At the PBEsol level, a (100)-oriented dimanganese antimonide surface [P4/nmm] (9.7 Å thin film) (remark: not the ground state) shows a γ_surf of 1.53 J m⁻².

At the LDA level, copper [Fm-3m] shows an electronic density of states near the Fermi level (within about 0.2 eV) of 0.296 states/eV per atom and an average v_F of 10.97 10⁵ m/s.

According to PBE, a (001)-oriented scheelite hafnium germanate surface (10.6 Å thin film) has an EA of 3.98 eV.

At the PBEsol level, the (010) surface of CrNb2CN2 [Imm2] (6.5 Å film) shows a net magnetic moment μ of 0.35 Bohr magnetons per atom.

At the PBE level, a neutral missing antimony atom (v_Sb) in indium(III) antimonide-I (periodic cell with 32 atoms) shows an average outward relaxation of the first-neighbor shell around the defect of -0.094 angstrom and a maximum host-atom displacement of 0.708 angstrom.

According to rigid-ion Morse (force field), the (100) surface of Mg5ZnO6 [C2/m] (12.8 Å film) has a γ_surf of 1.10 J m⁻².

According to PBE, In4AgNi [I422] has an electronic density of states near the Fermi level (within about 0.2 eV) of 0.483 states/eV per atom.

According to PBE, a (11-20)-oriented germanium carbide surface [R-3m] (13.0 Å thin film) has a mean distance to the closest neighbouring atom of 1.750 angstrom, a film thickness (nucleus to nucleus) of 11.83 angstrom and a minimum interatomic distance of 1.328 angstrom.

According to PBE, a neutral Si vacancy in beta-cristobalite SiO2 [I-42d] (under +1% of biaxial strain in the (001) plane, 24-atom cell) (remark: doubtful) has a largest on-site spin moment of 0.502 μ_B.

According to PBE+D3, ZnSiN2 [R3m] (under -1.2% of biaxial strain in the (0001) plane (on the ordered crystal's own axes)) has a calculated maximum gap around the Fermi energy of 0.802 eV and a calculated energy gap between occupied and unoccupied states of 0.802 eV.

According to GFN1-xTB (tight binding), a sheet of ordered W0.5Mo0.5S2 has a calculated maximum gap around the Fermi energy of 1.691 eV and a calculated energy gap between occupied and unoccupied states of 1.691 eV.

According to HSE06@PBE, GaAlCdS4 [C2] has a calculated VBM–CBM gap of 3.48 eV.